Computed values

LAK ΔSCF on r2SCAN geometries predicts that the metal atom (of those within 4 Å) whose 1s level changes most at interstitial H (charge +1) in amorphous multicomponent oxide with In, Ga and Zn cations in a mole ratio of 4:1:1 (remark: not checked against measurements; a learned potential made the glass; some sites aren't minima in HSE06; some sites include a lasting rearrangement of the glass) has a 1σ scatter in ΔEB(Ga 2p) over 4 sites where the atom is Ga of 0.53 eV and a 1σ scatter in ΔEB(In 3d) over 22 sites where the atom is In of 0.28 eV.
HSE06 ΔSCF on r2SCAN geometries predicts that a metal with a share of the trapped electrons at interstitial H (charge -1; with two electrons trapped on metals) in amorphous In-Ga-Zn oxide (In:Ga:Zn = 3:1:2) (remark: not checked against measurements; a learned potential made the glass; most sites may ionize in a larger cell; some sites include a lasting rearrangement of the glass; most sites are probably less stable than at charge +1) has a 1σ scatter in ΔEB(Ga 2p) over 7 sites where the atom is Ga of 0.32 eV.
r2SCAN ΔSCF gives a metal with a share of the trapped electrons at an O vacancy holding one H (charge -1; with two electrons trapped on metals) in amorphous multicomponent oxide with In, Ga and Zn cations in a mole ratio of 2:1:1 (remark: not checked against measurements; a learned potential made the glass; most sites may ionize in a larger cell; some sites aren't minima in HSE06; some sites include a lasting rearrangement of the glass; most sites are probably less stable than at charge +1) a 1σ scatter in ΔEB(Ga 2p) over 21 sites where the atom is Ga of 0.24 eV, a 1σ scatter in ΔEB(In 3d) over 33 sites where the atom is In of 0.20 eV and a 1σ scatter in ΔEB(Zn 2p) over 5 sites where the atom is Zn of 0.25 eV.